First-principles data

Calculations on WNbVCrC$_{3}$ (Pm) with DFT-r2SCAN (remark: doubtful: the cells may be in different spin or electronic states, so their differences needn't come from the stated change) yield a WNbV$_{2}$C$_{3}$–WNbCr$_{2}$C$_{3}$ mixing energy (R3m endmembers as reference) of 26.57 meV atom⁻¹.